LDA gives Ba$_2$SrTi$_3$O$_9$ [Pm] ((001)-plane biaxial strain: +2.4%, cell clamped out of plane) a calculated lowest direct bandgap of 2.416 eV.